{"formula": "TaNbO2I6", "sg": "Cm", "xc": "rVV10", "remark": "doubtful: the cell and its end members may not have kept one structure", "ΔH_mix relative to NbOI3 (C2/m) and TaOI3 (C2/m) [meV/atom]": -0.123}